crystal & symmetry & method & result \\
\hline
Cr1 Rh2 Ru1 & I4/mmm, No. 139 & DFT-r2SCAN & 3d orbital population per Cr atom (occupied states) 4.9; occupied Cr 3d band center relative to the Fermi level -2.24 eV; 4d orbital population per Ru atom (occupied states) 7.1; occupied Ru 4d band center relative to the Fermi level -3.15 eV; 4d orbital population per Rh atom (occupied states) 8.2; occupied Rh 4d band center relative to the Fermi level -3.16 eV \\
C2 Nb1 Sn2 Zr3 & P3m1, No. 156 & DFT-r2SCAN & interband part of Im ε(ω) at a photon energy of 3 eV 16; interband part of Im ε(ω) at a photon energy of 5 eV 12 \\
Ag2 In1 Mg1 Te4 & I-4, No. 82 & r²SCAN+rVV10 & computed band gap in the presence of spin-orbit coupling 0.00 eV \\
ordered Y3CTe1.5Se0.5 & C2/m, No. 12 & DFT-r2SCAN & absorptive part ε2 of the interband dielectric function averaged from 800 to 2500 nm 6.2 \\
Co1 Mn2 Rh1 Si2 Ti2 & P-4m2, No. 115 & DFT-r2SCAN & avg. Bader vol. (Ti) 8.6 Å3; avg. Bader vol. (Mn) 11.8 Å3; avg. Bader vol. (Co) 12.9 Å3; avg. Bader vol. (Rh) 16.6 Å3; avg. Bader vol. (Si) 12.9 Å3 \\
Al2 Au7 Zn1 & I4/mmm, No. 139 & DFT-r2SCAN & avg. Bader vol. (Au) 22.0 Å3; avg. Bader vol. (Zn) 12.0 Å3; avg. Bader vol. (Al) 5.5 Å3 \\
Ca2 Cr1 O7 V1 & Cm, No. 8 & r²SCAN+U & stiffness coefficient c11 146 GPa; stiffness coefficient c12 55.0 GPa; stiffness coefficient c13 68.2 GPa; stiffness coefficient c22 98.8 GPa; stiffness coefficient c23 67.0 GPa; stiffness coefficient c33 114 GPa \\
Sr2Cu4GaSn3 & P-4m2 & DFT-r2SCAN & bare conduction-electron plasma energy Ep 5.54 eV; lowest bare plasma energy over all polarisations 5.05 eV; lowest plasmon energy 12.52 eV; localised surface plasmon Q factor (−ε1/ε2) for 633 nm light 0.83; αs (opaque sample) 35 %; visible light transmission (VLT) through a 10 nm film 44 % \\
Ba1 Ga1 Sr3 & C2/m, No. 12 & DFT-r2SCAN & dNN(Sr–Ga) 3.28 Å; dNN(Ba–Ga) 3.77 Å \\
Ho2Ni3Si5 & Ibam & DFT-r2SCAN & worst-axis resistivity scaling figure of merit ρ0 × λ 36.3 ×10⁻¹⁶ Ω m² \\
Ge1 H1 K1 & P2_1/m, No. 11 & r²SCAN+rVV10 & formation energy from the elements -0.25 eV/atom \\
B4 Os4 Pr1 & P4_2/n, No. 86 & DFT-r2SCAN & interband part of Im ε(ω) at a photon energy of 0.5 eV 15; interband part of Im ε(ω) at a photon energy of 0.75 eV 16; interband part of Im ε(ω) at a photon energy of 1 eV 17; interband part of Im ε(ω) at a photon energy of 1.25 eV 22; interband part of Im ε(ω) at a photon energy of 1.5 eV 21; interband part of Im ε(ω) at a photon energy of 2 eV 19 \\
Cr2 Cs1 O8 Ti1 & C2/m, No. 12 & r²SCAN+U & avg. Bader vol. (Cs) 36.0 Å3; avg. Bader vol. (Cr) 7.6 Å3; avg. Bader vol. (Ti) 7.0 Å3; avg. Bader vol. (O) 17.1 Å3 \\
Al3 Ca2 Zn5 & P-4m2, No. 115 & DFT-r2SCAN & mean Bader charge on calcium atoms 1.38 e; mean Bader charge on zinc atoms -0.57 e; mean Bader charge on aluminum atoms 0.03 e \\
Rh1 Sn1 Y1 & P-62m, No. 189 & DFT-r2SCAN & density of states at the Fermi energy 0.59 per eV per atom \\
ordered NiSn0.5Ge0.5 & Pbcm, No. 57 & DFT-r2SCAN & optical dielectric constant (real part, 633 nm) -1.3; ε″(633 nm) 17 \\